| formula | symmetry | case | theory | remark | surface energy [J/m²] |
|---|---|---|---|---|---|
| Fe3Ni | P63/mmc | (11-20) surface | DFT (r2SCAN) | - | 2.23 |
| LaFe$_{3}$O$_{6}$(011) slab | C2 | - | DFT (r2SCAN) | perhaps lowered by a distortion | 0.84 |
| Ta$_{9}$Ir$_{2}$Cu(11$\bar{2}$2) slab | P$\bar{3}$c1 | - | DFT (r2SCAN) | - | 3.00 |
| Ti$_{2}$Mn$_{3}$Al(10$\bar{1}$2) slab | P6$_{3}$/mmc | - | DFT (r2SCAN) | - | 2.10 |
| HgReCl$_{6}$(10$\bar{1}$4) slab | R3 | - | r²SCAN+rVV10 | may be polar | 0.29 |
| Nb$_{5}$MoBiSb(012) slab | Pmm2 | - | DFT (r2SCAN) | - | 2.07 |
| Li$_{2}$PtCu(211) slab | Fm$\bar{3}$m | - | DFT (r2SCAN) | - | 0.98 |
| Y$_{2}$HfH$_{7}$(0001) slab | P$\bar{3}$m1 | - | DFT (r2SCAN) | - | 0.68 |
| LaYMn$_{2}$As$_{2}$Te$_{2}$(001) slab | Pmm2 | - | r²SCAN+rVV10 | - | 0.46 |
| Mn$_{2}$FeIr(01$\bar{1}$1) slab | P3$_{1}$21 | - | DFT (r2SCAN) | - | 2.21 |
| Li$_{3}$NbTe$_{4}$(110) slab | P$\bar{4}$3m | - | DFT (r2SCAN) | may be polar | 0.47 |
| Nb$_{4}$BeSi(211) slab | P4/mcc | - | DFT (r2SCAN) | - | 2.67 |